Crystal  Functional  S-L bond length in the reactant (L = leaving ligand, bound through F) [Å]  Total Wiberg-Mayer bond order to the dissociating ligand  Relaxed force constant of the cleaved bond, before cleavage [N/m]  Atoms-in-molecules (AIM) charge on the leaving ligand in the reactant [e]  Electronic dissociation energy to frozen fragments [kJ/mol]
the gas-phase reaction SF → S + F  PBE0-D3(BJ)  1.596  0.93  518  -0.64  354